Compound  Case  Functional  Remark  Energy relative to adsorbed H [eV]
interstitial H in the subsurface of Al/Ru-terminated RuAl(110)  10.5 H/nm² adlayer (8 per cell), weakest-bound atom placed in its most stable position 2.15 to 4.3 Å beneath the surface, all others adsorbed  rev-vdW-DF2  this method missed its lab check on pure metals  0.88
subsurface H interstitial in N-terminated ε-TaN(10-11)  9.5 H/nm² adlayer (8 per cell), weakest-bound atom placed in its most stable position 2.15 to 4.3 Å beneath the surface, all others adsorbed  RPBE on rescaled rev-vdW-DF2 geometries  the same calculation in rev-vdW-DF2 missed its lab check on pure metals  0.91
H_i beneath the ferromagnetic Ni(100) surface  H in its lowest-energy position at 2.15–4.3 Å depth, 1.8 atoms nm⁻²  r2SCAN+rVV10 on rescaled rev-vdW-DF2 geometries  the same calculation in rev-vdW-DF2 missed its lab check on pure metals  0.72
H at a subsurface interstitial position under TiN(100)  most stable subsurface site within 2.15 Å of the surface, 1.4 H per nm²  BEEF-vdW on rescaled rev-vdW-DF2 geometries  the same calculation in rev-vdW-DF2 missed its lab check on pure metals; reference state: run without spin, though it may be magnetic  1.70